Calculated properties

According to r²SCAN+U, CuPd$_{2}$O$_{3}$ in Cccm, #66 (temperature: 300) has a four-phonon contribution to the total scattering rate of heat-carrying phonons at 300 K (BTE, r2SCAN+U) of 10.3 %, a MFP above which phonons contribute half of κ$_{L}$ at 300 K from the Boltzmann transport equation with r²SCAN+U of 184.2 nm and an enhancement of lattice thermal conductivity by isotopic purification at 300 K (r2SCAN+U) of 7.0 %.
At the r²SCAN+rVV10 level, ZnCo$_{2}$S$_{3}$ in I-4m2, #119 (temperature: 300) shows a proportion of heat-carrying phonon scattering due to four-phonon interactions in an r2SCAN BTE calculation at 300 K of 18.7 % and a phonon mean free path at 50% cumulative lattice thermal conductivity at 300 K (BTE, r2SCAN) of 374.4 nm.